Simulation summary

At the GGA-PBEsol level, GaB2P3 (space group I-4m2) shows a wavenumber of the lowest-lying optical phonon at the Brillouin zone centre (negative if imaginary) of 135.5 cm^-1.

According to MACE-MPA-0 (machine-learned potential), Sb2CuSn (space group Fm-3m, #225) has a wavenumber of the lowest-lying optical phonon at the Brillouin zone centre (negative if imaginary) of -37.54 cm^-1.

At the SevenNet-0 (machine-learned potential) level, Sr2HfFeO6 (space group Fm-3m, #225) shows a wavenumber of the lowest-lying optical phonon at the Brillouin zone centre (negative if imaginary) of -102.2 cm^-1.

At the revPBE+D3(BJ) level, Mg3SSe2 (space group I-4m2) shows a wavenumber of the lowest-lying optical phonon at the Brillouin zone centre (negative if imaginary) of 61.41 cm^-1.